DFT results

Ag$_3$SbO$_4$ (P4$_1$22) | r2SCAN meta-GGA | crystallographic density D$_x$ 7.58 g/cc | signed distance to the hull of all other phases (positive above) 6 meV/atom | cohesive energy of the solid 3.59 eV atom⁻¹
Cs$_2$BaP$_2$O$_7$ (R-3m), no spin | r2SCAN meta-GGA | crystallographic density D$_x$ 3.99 g/cc | cohesive energy of the solid 5.16 eV atom⁻¹
CaMgTi$_2$O$_6$ (R3) | r²SCAN+U | crystallographic density D$_x$ 3.90 g/cc | signed distance to the hull of all other phases (positive above) 49 meV/atom
CaAg6Si2 (P4/mmm) | r2SCAN meta-GGA | crystallographic density D$_x$ 7.48 g/cc | signed distance to the hull of all other phases (positive above) 27 meV/atom | cohesive energy of the solid 3.33 eV atom⁻¹ | electronic DOS g(E$_F$) 0.29 per eV per atom
Mg3Zn2Te5 (I-4m2) | r²SCAN+rVV10 | crystallographic density D$_x$ 4.47 g/cc | signed distance to the hull of all other phases (positive above) 13 meV/atom | cohesive energy of the solid 2.94 eV atom⁻¹
La6SbBr8 (R-3) | r²SCAN+rVV10 | crystallographic density D$_x$ 5.42 g/cc | signed distance to the hull of all other phases (positive above) 59 meV/atom | cohesive energy of the solid 4.48 eV atom⁻¹ | electronic DOS g(E$_F$) 0.47 per eV per atom
Ti6Al2C (P-3m1) | r2SCAN meta-GGA | crystallographic density D$_x$ 4.23 g/cc | signed distance to the hull of all other phases (positive above) 26 meV/atom | cohesive energy of the solid 5.24 eV atom⁻¹ | electronic DOS g(E$_F$) 0.77 per eV per atom
ZnGaAsS (R3m) | r2SCAN meta-GGA | crystallographic density D$_x$ 4.72 g/cc | signed distance to the hull of all other phases (positive above) 40 meV/atom | cohesive energy of the solid 3.21 eV atom⁻¹